Simulation summary

orthorhombic TiGeTe4 in Cmc2_1, #36 was studied in vdW-DF3-opt2, where its magnetic moment equals 0.00 μ_B/atom.

Within r²SCAN, hexagonal Sc3PdAl3Ge2 in P-62m, #189 is found to have a magnetic moment of 0.00 μ_B/atom.

Within r²SCAN, CdSO4 in Cmcm is found to have a magnetic moment of 0.00 μ_B/atom.

Within r²SCAN, triclinic Ag18PdN6Se5O18 in P1, #1 is found to have a magnetic moment of 0.04 μ_B/atom.

Within r²SCAN, rhombohedral Ca2Zn15Ga2 in R-3m, #166 is found to have a magnetic moment of 0.00 μ_B/atom.

Within r²SCAN, rhombohedral NaZr4Te8 in R-3m, #166 is found to have a magnetic moment of 0.00 μ_B/atom.

Within BEEF-vdW, orthorhombic Nb5Ge in Cmmm, #65 is found to have a magnetic moment of 0.00 μ_B/atom.

Within r²SCAN, spinel MgRh2O4 in Fd-3m is found to have a magnetic moment of 0.00 μ_B/atom.

orthorhombic Ag2ZnAlF7 in Imma, #74 was studied in r²SCAN, where its magnetic moment equals 0.00 μ_B/atom.

Within r²SCAN, rhombohedral Dy4Zr3SnO14 in R-3m, #166 (remark: 4f moments left out) is found to have a magnetic moment of 0.00 μ_B/atom.

Within r2SCANh, triclinic Ag16GaAl15Se8S24 in P1, #1 is found to have a magnetic moment of 0.00 μ_B/atom.

Zn2HfO4 in P4122 was studied in HSE, where its magnetic moment equals 0.00 μ_B/atom.

Within r²SCAN, PrAsO4 in I41/a (remark: 4f moments left out) is found to have a magnetic moment of 0.00 μ_B/atom.

Within r²SCAN, monoclinic BaGd2Si3O10 in P2_1/m, #11 is found to have a magnetic moment of 0.00 μ_B/atom.

In experiments on MnIrSb (F-43m), the saturation moment per atom is 1.27 μB (C1_b half-Heusler). Within r²SCAN, half-Heusler MnIrSb (remark: the magnetic order is undecided) is found to have a magnetic moment of 1.15 μ_B/atom.

spinel Mg2GeO4 was studied in r2SCAN+rVV10, where its magnetic moment equals 0.00 μ_B/atom.

Ba2Mg3Si4 in Cmcm was studied in r²SCAN, where its magnetic moment equals 0.00 μ_B/atom.

wulfenite (PbMoO4) in I4_1/a, #88 was studied in r2SCAN+rVV10, where its magnetic moment equals 0.00 μ_B/atom.

Within r2SCANh, tetragonal Cu2InBSe4 in I-42m, #121 is found to have a magnetic moment of 0.00 μ_B/atom.

Within r²SCAN, monoclinic Cr5Te4Se4 in C2/m, #12 is found to have a magnetic moment of 1.10 μ_B/atom.

Cu16Zn8Sn7WS32 in Cm was studied in r2SCANh (remark: the magnetic order is undecided), where its magnetic moment equals 0.03 μ_B/atom.

Within r2SCAN+rVV10, triclinic CdAlCl4 in P-1, #2 is found to have a magnetic moment of 0.00 μ_B/atom.

Within r²SCAN, orthorhombic MnNi5 in Cmmm, #65 is found to have a magnetic moment of 1.17 μ_B/atom.

Within r2SCAN+rVV10, monoclinic K8Pb3ZnCl16 in C2/m, #12 is found to have a magnetic moment of 0.00 μ_B/atom.

Within HSE, cubic Ba3Zn5In2O11 in F-43m, #216 is found to have a magnetic moment of 0.00 μ_B/atom.

Within r²SCAN, trigonal WRu3Si2 in P-3m1, #164 is found to have a magnetic moment of 0.00 μ_B/atom.

Zr2ON2 in C2/m was studied in r²SCAN, where its magnetic moment equals 0.00 μ_B/atom.

Within r2SCAN+rVV10, Sc5GaTe4 in Cmcm is found to have a magnetic moment of 0.00 μ_B/atom.

Within HSE, monoclinic Sr7HgTi12O32 in Cm, #8 is found to have a magnetic moment of 0.00 μ_B/atom.

Within r²SCAN, CaRu2B2 in I4/mmm is found to have a magnetic moment of 0.00 μ_B/atom.

Within r2SCAN+rVV10, Ir2SnSb in P-6m2 is found to have a magnetic moment of 0.00 μ_B/atom.

trigonal Zr(HPO3)2 in P-3m1, #164 was studied in r2SCAN+D4, where its magnetic moment equals 0.00 μ_B/atom.